First-principles data

AlB2-type CaGa2 [P6/mmm] by DFT (r2SCAN) → volume 22.8 A^3/atom
tetragonal ordered BaHf₀.₅Ti₀.₅O₃ [P4mm] by DFT (r2SCAN) → volume 13.8 A^3/atom
orthorhombic MoIrSi [Pnma] by DFT (r2SCAN) → volume 14.2 A^3/atom
monoclinic Hf₂Nb₂C₃ [C2/m] by DFT (r2SCAN) → volume 13.4 A^3/atom
tetragonal Y₂CoRu₃Si₄ [P4̄m2] by DFT (r2SCAN) → volume 16.1 A^3/atom
cubic LiSc₃Rh₄ [Im3̄m] by DFT (r2SCAN) → volume 15.6 A^3/atom
tetragonal YTi₂N₃ [I4/mmm] by DFT (r2SCAN) → volume 11.3 A^3/atom
monoclinic In₃SbSe₆ [C2/m] by r²SCAN+rVV10 → volume 27.9 A^3/atom